First-principles data

compound & system & functional & result \\
\hline
HfO2:(Y,V) in the polar Pca2₁ phase, on 6.25% and 6.25% of cation sites respectively & no applied stress, one SQS realization with cell contents Hf28Y2V2O64 & r2SCAN+rVV10 & cell volume divided by the number of cation sites 33.41 Å^3; average anion off-centering along the polar direction, relative to the fluorite sites 0.252 Å \\
polar orthorhombic (Pca21) ZrO2 with uncompensated vacancies on 3.12% of the O sites & (001) film at +2% biaxial strain, Zr32O62 cell, lowest unconstrained path found for polarization reversal in 32 formula units & r2SCAN+rVV10 & V/N_cation at the transition state 34.94 Å^3; theoretical band gap (at the transition state) 1.5 eV \\
Sc/H co-substituted polar orthorhombic HfO2, Sc at 6.25% of the cation sublattice and H at 3.12% of the anion sublattice & stress-free, single Hf30Sc2O62H2 special quasirandom structure, lowest-barrier path found without constraints for polarization reversal in 32 formula units & r2SCAN+rVV10 & V/N_cation at the transition state 32.76 Å^3; theoretical band gap (at the transition state) 4.7 eV \\
polar orthorhombic (Pca21) Hf0.5Zr0.5O2 with Be on 3.12% of the cation sites and compensating vacancies on 1.56% of the O sites & (111) film, 0% biaxial strain, Zr16Hf15BeO63 SQS cell, homogeneous polarization switching via Pbcm with O crossing the cation planes & r2SCAN+rVV10 & V/N_cation at the transition state 33.00 Å^3; theoretical band gap (at the transition state) 4.0 eV \\
magnesium- and silicon-codoped wurtzite GaN, with 16.7% and 16.7% of cation sites occupied, respectively & (0001) epitaxial film, biaxial strain of 0%, alloy modelled by one Ga32Mg8Si8N48 SQS, spatially uniform P reversal passing through hexagonal BN-like layers & r2SCAN+rVV10 & V/N_cation at the transition state 21.33 Å^3; (c/a)_TS 1.554; theoretical band gap (at the transition state) 2.1 eV \\
antipolar orthorhombic (Pbca) Hf0.5Zr0.5O2 with Ho on 6.25% of the cation sites and compensating vacancies on 1.56% of the O sites & stress-free, one quasi-random Hf15Zr15Ho2O63 cell & r2SCAN+rVV10 & cell volume divided by the number of cation sites 33.63 Å^3 \\
zinc- and silicon-codoped wurtzite GaN, with 16.7% and 16.7% of cation sites occupied, respectively & (0001) epitaxial film, -2% biaxial strain, alloy modeled by one Ga32Zn8Si8N48 SQS, polarization reversal of 48 formula units along the lowest path found without constraints & r2SCAN+rVV10 & V/N_cation at the transition state 21.85 Å^3; (c/a)_TS 1.718; theoretical band gap (at the transition state) 1.8 eV \\
h-BN-like bulk AlN (layers kept flat) with 6.25% of the cations replaced by Ca and 2.08% of the N atoms removed for charge compensation & no applied stress, one SQS realization with cell contents Al45Ca3N47 & r2SCAN+rVV10 & cell volume divided by the number of cation sites 20.15 Å^3; c/a 1.256 \\
layered hexagonal phase of ZnO containing lithium at 25% and gallium at 25% of the cation sites, constrained to stay flat & no applied stress, one SQS realization with cell contents Zn24Li12Ga12O48 & r2SCAN+rVV10 & cell volume divided by the number of cation sites 21.52 Å^3; c/a 1.270 \\
Zn0.67Mg0.33O with 4.17% cation-site Ti doping compensated by 4.17% cation-site vacancies in the layered-hexagonal (h-BN-type) phase, layers held planar & no applied stress, one SQS realization with cell contents Zn28Mg16Ti2O48 & r2SCAN+rVV10 & cell volume divided by the number of cation sites 22.19 Å^3; c/a 1.265 \\
antipolar orthorhombic (Pbca) HfO2 with Sr on 6.25% of the cation sites and compensating vacancies on 3.12% of the O sites & clamped to the polar phase's (001) plane at 0% biaxial strain, in its own lowest orientation, one quasi-random Hf30Sr2O62 cell & r2SCAN+rVV10 & cell volume divided by the number of cation sites 33.74 Å^3; in-plane film stress, averaged over the two in-plane directions (tensile > 0) 2.1 GPa \\
HfO2:(Mg,Mo) in the polar Pca2₁ phase, on 3.12% and 3.12% of cation sites respectively & no applied stress, one quasirandom Hf30MgMoO64 supercell, single-domain homogeneous reversal, Pbcm-mediated, O crossing from one side of the cation planes to the other & r2SCAN+rVV10 & V/N_cation at the transition state 32.20 Å^3; theoretical band gap (at the transition state) 2.0 eV \\
Na-doped rocksalt ZnO with 8.33% cation substitution and charge-compensating vacancies on 4.17% of the oxygen sites & no applied stress, one SQS realization with cell contents Zn44Na4O46 & r2SCAN+rVV10 & cell volume divided by the number of cation sites 19.52 Å^3 \\
wurtzite AlN with Zn on 16.7% of the cation sites and Ti on 16.7% of the cation sites & (0001) film at +1% biaxial strain, one quasi-random Al32Zn8Ti8N48 cell, uniform polarization reversal through the layered hexagonal structure & r2SCAN+rVV10 & V/N_cation at the transition state 19.69 Å^3; (c/a)_TS 1.394; theoretical band gap (at the transition state) 0.4 eV \\
layered hexagonal phase of GaN containing zinc at 8.33% and titanium at 8.33% of the cation sites, constrained to stay flat & Ga40Zn4Ti4N48 SQS supercell, one configuration, coherent with wurtzite (0001) at -2% biaxial strain & r2SCAN+rVV10 & cell volume divided by the number of cation sites 21.88 Å^3; c/a 1.645; in-plane film stress, averaged over the two in-plane directions (tensile > 0) -30.6 GPa \\